Calculated properties

## zinc-blende GeSi (F-43m), Co on Si's site, ordered model, neutral, 1 unpaired electron, 1e20 defects/cm³
HSE06 (partly with r2SCAN force constants) + T-matrix and Boltzmann transport results
remark: the same calculation in r2SCAN missed its lab check; leaves out scattering by the defect's spin or reorientation; rough, as its electronic state depends on the k-points; the real, disordered material conducts heat much less well
average defect scattering rate of 0.5 THz phonons from the force-constant difference alone: 0.18 ns⁻¹
average defect scattering rate of 1 THz phonons from the force-constant difference alone: 4.4 ns⁻¹
average defect scattering rate of 1.5 THz phonons from the force-constant difference alone: 69 ns⁻¹
average defect scattering rate of 2 THz phonons from the force-constant difference alone: 220 ns⁻¹
average defect scattering rate of 3 THz phonons from the force-constant difference alone: 93 ns⁻¹
average defect scattering rate of 4 THz phonons from the force-constant difference alone: 79 ns⁻¹

## sphalerite zinc(II) selenide, Zn-site Sb (Sb_Zn), charge +1, no free-carrier scattering, 1e20 defects/cm³
HSE06 (partly with r2SCAN force constants) + T-matrix and Boltzmann transport results
remark: the same calculation in r2SCAN missed its lab check on dopants that give free carriers; the defect's scattering is probably a little low; from a small supercell, whose images affect the defect strongly
average defect scattering rate of 0.5 THz phonons from the force-constant difference alone: 1.3 ns⁻¹
average defect scattering rate of 1 THz phonons from the force-constant difference alone: 140 ns⁻¹
average defect scattering rate of 1.5 THz phonons from the force-constant difference alone: 83 ns⁻¹
average defect scattering rate of 2 THz phonons from the force-constant difference alone: 57 ns⁻¹
average defect scattering rate of 3 THz phonons from the force-constant difference alone: 30 ns⁻¹